First-principles data

BeHgCdSe3 (Imm2, No. 44) | HSE06 | enthalpy of formation: -0.6 eV atom⁻¹
Y4PdZn2Al (R-3m, No. 166) | HSE06 (remark: doubtful: it includes the strain energy of another functional's geometry) | enthalpy of formation: -0.6 eV atom⁻¹
NaCaAs (F-43m) | RPA@r2SCAN | enthalpy of formation: -1.0 eV atom⁻¹
Ti2Al5Ag (Amm2, No. 38) | PET-OMat-S (machine-learned potential) | enthalpy of formation: -0.3 eV atom⁻¹
ordered BaGa0.5Al3.5 (P-4m2, No. 115) | SevenNet-0 (machine-learned potential) | enthalpy of formation: -0.3 eV atom⁻¹
AgAlSiSe4 (I-4, No. 82) | r2SCAN | enthalpy of formation: -0.6 eV atom⁻¹
antifluorite sodium selenide | r2SCAN+D3(BJ) (remark: doubtful: it includes the strain energy of another functional's geometry) | enthalpy of formation: -1.3 eV atom⁻¹; vs experiment: formation enthalpy = -82 kcal/mol (CaF2 type, 298 K)
CaRuIrAs2 (I-4m2, No. 119) | r2SCAN+SOC | enthalpy of formation: -0.7 eV atom⁻¹
Ba3PCl3 (Pm-3m) | PBEsol | enthalpy of formation: -2.1 eV atom⁻¹
RbNaZnO2 (I4mm) | r2SCAN+D3(BJ) | enthalpy of formation: -1.3 eV atom⁻¹
Ba2As (Fm-3m) | PET-OMat-S (machine-learned potential) | enthalpy of formation: -0.9 eV atom⁻¹
V6AlGe (Pm-3, No. 200) | r2SCAN | enthalpy of formation: -0.3 eV atom⁻¹
KAcSeTe (R3m) | r2SCAN | enthalpy of formation: -1.9 eV atom⁻¹
Ga2TeSSe (Cc, No. 9) | WC | enthalpy of formation: -0.5 eV atom⁻¹
ZnO (zinc oxide) (R3m, No. 160) | LDA (remark: doubtful: it includes the strain energy of another functional's geometry) | enthalpy of formation: -1.7 eV atom⁻¹; vs experiment: ZnO (zincite, P63mc): formation enthalpy = -348.3 kJ/mol, or -1.805 eV/atom (298 K)
Ca3SeC3 (Cmmm, No. 65) | vdW-DF-C09 | enthalpy of formation: -0.6 eV atom⁻¹